formula  space group  system  functional  remark  result  experiment
InGa5P3As3  Pmm2, no. 25  -  PBEsol+D3(BJ)  -  computed largest energy gap near the Fermi level 0.792 eV; computed occupied-unoccupied gap 0.792 eV  -
LaPtGa3  I4mm  (100) surface, 10.8 Å film  r²SCAN  -  surface energy 1.21 J m⁻²  -
Zn2SiO4-V  Imma, no. 74  substitutional arsenic on the oxygen site (site 1 of 4), 1-in-16 replacement  DFT-LDA  doubtful  computed largest energy gap near the Fermi level 0.370 eV  undoped Zn2SiO4 (willemite, R-3): band gap 5.4 eV
HfTa2Mn3  P4/mmm  (110) surface, 8.6 Å film  r2SCAN+rVV10  -  magnetic moment per atom 0.56 μB per atom  -
SbS2  C2/m, no. 12  -  rev-vdW-DF2  -  mean atomic volume 23.4 A^3/atom  -
Ba3SnN  P6_3/mmc, no. 194  (11-20) face, film thickness 15.1 Å  GGA-PBEsol  -  electronic DOS in a window of about ±0.2 eV centered on the Fermi energy 0.861 states/eV per atom  -
RuCo2Al  -  (110) film, about 8 Å thick  GGA-PBEsol  -  magnetic moment per atom 0.91 μB per atom  -
La8Zn  I4/mmm, no. 139  (110) face, film thickness 15.1 Å  vdW-DF  -  workfunction 1.99 eV  -
HfS2  R-3m, no. 166  2D form, 3 ML  DFT-LDA  -  ionization energy 6.34 eV  -
V4Mo3  R-3m, no. 166  (0001) face, film thickness 6.2 Å  rMS-RPBEl  -  workfunction 3.64 eV  -
Hf2AlB6  P6/mmm  (10-10) surface, 9.2 Å film  mBEEF  -  workfunction 4.40 eV  -
ordered Si0.5Sn0.375Ge0.125  P-43m, no. 215  neutral hydrogen interstitial defect, 32 atoms per supercell, pure elements as reference  GGA-PBEsol  -  formation energy 1.22 eV  -
SrIrGe3  Fmm2, no. 42  -  r²SCAN  -  mean atomic volume 20.3 A^3/atom  -
Na2NiO2  Cmc2_1, no. 36  substitutional cobalt on the nickel site, 1-in-6 replacement  GGA-PBEsol  -  computed occupied-unoccupied gap 0.000 eV  -
NaBaAgSnS4  I-4, no. 82  substitutional arsenic on the sulfur site, As doping level: 25%  OFR2  -  computed largest energy gap near the Fermi level 1.089 eV; computed occupied-unoccupied gap 0.000 eV  -
ordered Si0.5Ge0.5O2  C2, no. 5  -  GGA-PBEsol  -  mean atomic volume 14.2 A^3/atom  -